First-principles data

When GeSi<sub>8</sub>C<sub>3</sub> (space group P3m1) is calculated with PET-OMAD-S (machine-learned potential), the elastic stiffness constant C<sub>44</sub> is 63.00 GPa, the Voigt-Reuss-Hill Poisson ratio ν<sub>VRH</sub> is 0.284, the calculated Vickers hardness (empirical relation) is 8.565 GPa, the longitudinal acoustic velocity (polycrystalline average) is 7.755 km/s, the polycrystalline shear wave velocity is 4.257 km/s and the Debye temperature from elastic wave velocities is 576.3 K.
When Zr<sub>2</sub>V<sub>3</sub>Mo<sub>2</sub> (space group R-3m) is calculated with MACE-MPA-0 (machine-learned potential) (remark: doubtful: it relaxed to a cell whose proportions differ from the given one's by over 8%), the elastic stiffness constant C<sub>44</sub> is 47.27 GPa, the Voigt-Reuss-Hill Poisson ratio ν<sub>VRH</sub> is 0.413, the longitudinal acoustic velocity (polycrystalline average) is 5.108 km/s, the polycrystalline shear wave velocity is 1.969 km/s and the Debye temperature from elastic wave velocities is 260.9 K.
When Mn4NiCu5 (space group P3m1) is calculated with MACE-MPA-0 (machine-learned potential) (remark: not the ground state), the elastic stiffness constant C<sub>44</sub> is 38.55 GPa, the Voigt-Reuss-Hill Poisson ratio ν<sub>VRH</sub> is 0.287, the longitudinal acoustic velocity (polycrystalline average) is 4.196 km/s, the polycrystalline shear wave velocity is 2.295 km/s and the Debye temperature from elastic wave velocities is 333.4 K.
We ran SevenNet-l3i5 (machine-learned potential) on KGaPbS<sub>4</sub> (space group I-4) (keeping the KGaSnS<sub>4</sub> lattice) and found that its elastic stiffness constant C<sub>44</sub> is 7.44 GPa, its Voigt-Reuss-Hill Poisson ratio ν<sub>VRH</sub> is 0.343, its longitudinal acoustic velocity (polycrystalline average) is 2.876 km/s, its polycrystalline shear wave velocity is 1.407 km/s and its Debye temperature from elastic wave velocities is 151.5 K.
We ran PET-OMat-S (machine-learned potential) on VPbGe (space group P3<sub>1</sub>12) and found that its elastic stiffness constant C<sub>44</sub> is 40.97 GPa, its Voigt-Reuss-Hill Poisson ratio ν<sub>VRH</sub> is 0.280, its longitudinal acoustic velocity (polycrystalline average) is 3.033 km/s, its polycrystalline shear wave velocity is 1.677 km/s and its Debye temperature from elastic wave velocities is 206.8 K.
When Nb<sub>2</sub>TaVSi<sub>4</sub>Sb<sub>4</sub> (space group I4mm) is calculated with PET-OMat-S (machine-learned potential), the elastic stiffness constant C<sub>44</sub> is 100.1 GPa, the Voigt-Reuss-Hill Poisson ratio ν<sub>VRH</sub> is 0.226, the longitudinal acoustic velocity (polycrystalline average) is 5.720 km/s, the polycrystalline shear wave velocity is 3.405 km/s and the Debye temperature from elastic wave velocities is 427.4 K.
When Hf<sub>6</sub>CN<sub>2</sub> (space group P-31m) is calculated with SevenNet-0 (machine-learned potential), the elastic stiffness constant C<sub>44</sub> is 29.81 GPa, the Voigt-Reuss-Hill Poisson ratio ν<sub>VRH</sub> is 0.368, the longitudinal acoustic velocity (polycrystalline average) is 4.338 km/s, the polycrystalline shear wave velocity is 1.983 km/s and the Debye temperature from elastic wave velocities is 264.9 K.
When La2RhAl4Ge2 (space group I4/mmm) is calculated with MACE-MPA-0 (machine-learned potential), the elastic stiffness constant C<sub>44</sub> is 45.60 GPa, the Voigt-Reuss-Hill Poisson ratio ν<sub>VRH</sub> is 0.255, the longitudinal acoustic velocity (polycrystalline average) is 5.307 km/s, the polycrystalline shear wave velocity is 3.046 km/s and the Debye temperature from elastic wave velocities is 364.0 K.
We ran DFT-PBEsol on RhPt<sub>5</sub>Ru<sub>4</sub> (space group P4/mmm) and found that its elastic stiffness constant C<sub>44</sub> is 205.2 GPa, its Voigt-Reuss-Hill Poisson ratio ν<sub>VRH</sub> is 0.280, its longitudinal acoustic velocity (polycrystalline average) is 5.505 km/s, its polycrystalline shear wave velocity is 3.042 km/s and its Debye temperature from elastic wave velocities is 417.1 K.
We ran PET-OMat-S (machine-learned potential) on Cu5Co7 (space group P3m1) and found that its elastic stiffness constant C<sub>44</sub> is 53.31 GPa, its Voigt-Reuss-Hill Poisson ratio ν<sub>VRH</sub> is 0.315, its longitudinal acoustic velocity (polycrystalline average) is 5.330 km/s, its polycrystalline shear wave velocity is 2.771 km/s and its Debye temperature from elastic wave velocities is 412.3 K.
We ran PET-MAD-S 1.6 (machine-learned potential) on In<sub>3</sub>BP<sub>4</sub> (space group R3m) and found that its elastic stiffness constant C<sub>44</sub> is 31.39 GPa, its Voigt-Reuss-Hill Poisson ratio ν<sub>VRH</sub> is 0.328, its calculated Vickers hardness (empirical relation) is 4.510 GPa, its longitudinal acoustic velocity (polycrystalline average) is 5.093 km/s, its polycrystalline shear wave velocity is 2.580 km/s and its Debye temperature from elastic wave velocities is 306.5 K.
When Sc<sub>4</sub>Au<sub>3</sub>Cu (space group P4/mmm) is calculated with MACE-MPA-0 (machine-learned potential), the elastic stiffness constant C<sub>44</sub> is 46.55 GPa, the Voigt-Reuss-Hill Poisson ratio ν<sub>VRH</sub> is 0.293, the longitudinal acoustic velocity (polycrystalline average) is 3.877 km/s, the polycrystalline shear wave velocity is 2.097 km/s and the Debye temperature from elastic wave velocities is 260.4 K.
When Rb<sub>2</sub>TiBr<sub>5</sub> (space group P4/mmm) is calculated with SevenNet-l3i5 (machine-learned potential), the elastic stiffness constant C<sub>44</sub> is 0.86 GPa and the Voigt-Reuss-Hill Poisson ratio ν<sub>VRH</sub> is 0.369.
We ran DFT-r2SCAN on Hg<sub>3</sub>Zn<sub>5</sub>S<sub>6</sub>Te<sub>2</sub> (space group P3m1) and found that its elastic stiffness constant C<sub>44</sub> is 18.59 GPa, its Voigt-Reuss-Hill Poisson ratio ν<sub>VRH</sub> is 0.335, its longitudinal acoustic velocity (polycrystalline average) is 3.915 km/s, its polycrystalline shear wave velocity is 1.950 km/s and its Debye temperature from elastic wave velocities is 225.5 K.
We ran MACE-MPA-0 (machine-learned potential) on LaCo<sub>2</sub>Zn<sub>2</sub> (space group I4/mmm) and found that its elastic stiffness constant C<sub>44</sub> is 32.28 GPa, its Voigt-Reuss-Hill Poisson ratio ν<sub>VRH</sub> is 0.351, its longitudinal acoustic velocity (polycrystalline average) is 4.083 km/s, its polycrystalline shear wave velocity is 1.957 km/s and its Debye temperature from elastic wave velocities is 252.8 K.
We ran MACE-MPA-0 (machine-learned potential) on AgCuIn<sub>2</sub>Se<sub>4</sub> (space group I-42m) and found that its elastic stiffness constant C<sub>44</sub> is 20.96 GPa, its Voigt-Reuss-Hill Poisson ratio ν<sub>VRH</sub> is 0.361, its longitudinal acoustic velocity (polycrystalline average) is 3.453 km/s, its polycrystalline shear wave velocity is 1.610 km/s and its Debye temperature from elastic wave velocities is 179.5 K.